First-principles data

compound & space group & theory & SR exact-exchange weight from optimal tuning [%] & spread of the Wannier function used for tuning [Å²] \\
\hline
trigonal InTeI & P3m1 & an optimally tuned hybrid (PBE-based) & 43.7 & 2.38 \\